Formula; Space group; System; Theory; Remark; Result
Sc2InGaO6; P-3m1; at 6 GPa; DFT-HSE06; -; volume change -3.168 %
In5P3AsSb; Cm; biaxially strained by +2.25% in the (001) plane; DFT-r2SCAN; -; "longest In bond length in the first coordination shell 2.833 Å; lattice strain Δd/d_0 of the (001) planes -1.996 %"
Fr2Rb2Ag4TeSe3; Cm; -; DFT-r2SCAN; -; CBM effective mass 0.09 m_0
Mo2OF8; C2/m; -; rVV10; doubtful: two programs disagree under rVV10; maximum spin magnetic moment on a single atom 0.583 μ_B
AgCuPS4; I-4; -; DFT-r2SCAN; -; N(E) within ~0.2 eV of E_F 0.646 states/eV per atom
HfMoSn2S8; C2/m; -; PET-OMat-S (machine-learned potential); without LO-TO splitting; highest optical phonon frequency at Γ 325 cm^-1
Zr3AgZn2; P4/mmm; +1.6% biaxial strain in the (001) plane, other dimensions held; DFT-r2SCAN; -; "mean nearest-neighbour distance 2.917 Å; minimum first-shell coordination distance d_min of Ag 3.016 Å; longest Ag bond length in the first coordination shell 3.552 Å"
La3Sn; I4/mmm; -; DFT-PBEsol; without LO-TO splitting; highest optical phonon frequency at Γ 113 cm^-1